entrance-channel complex of the gas-phase Rh(CH2CHCH2)3 + Al(CH3)3 → Rh(CH2CHCH2)2(CH3) + Al(CH2CHCH2)(CH3)2 exchange reaction, singlet state
functional: ωB97X-D3(BJ)
Al-C distance (bond that the reaction forms): 2.99 Å
Al-C Mayer bond order (bond that the reaction forms): 0.00

gaseous Al(nPr)Cl2⁻, doublet, anion of: dichloro(propyl)aluminium
functional: ωB97X-D3(BJ)
Al-C distance (center to ligand): 1.995 Å
Al-Cl distance (center to ligand): 2.219 Å
C-Al-Cl angle: 107 degrees
Cl-Al-Cl angle: 107 degrees